First-principles data

Ag2Ga (P-62m), at 1.5 GPa
functional: LDA
calculated band-gap energy: 0.00 eV